Task: estimate the HSE06 result for an O vacancy with added F near the interface of amorphous HfO2 on amorphous SiO2 (2.7 Å into the amorphous HfO2 from interface 1) (remark: one site in one model).
Answer: net spin moment (charge state 0) 1 μB, length of the F atom's shortest bond, to Hf (charge state 0) 2.165 Å, intrinsic atomic orbital (IAO) charge of the F atom (charge state 0) -0.51 e and largest Hirshfeld spin of one atom, on Hf (charge state 0) 0.38 μB